Computed values

## CuLaTe2 (space group P2_1/c)
r²SCAN+rVV10 results
elastic shear modulus: 28 GPa
E-modulus: 70 GPa

## Ni2MgO3 (space group Fm-3m)
DFT-HSE06 results
computed minimum direct energy gap: 4.57 eV
ρ: 5.74 g/cc
ΔE vs. competing phases: 11 meV atom⁻¹

## Sr2LiTeF3 (space group P4/nmm)
DFT-r2SCAN results
net magnetization: 0.00 μB per atom

## SnIrTe (space group P21/c)
r²SCAN+rVV10 results
ρ: 10.80 g/cc
ΔE vs. competing phases: 12 meV atom⁻¹
cohesive energy: 4.87 eV/atom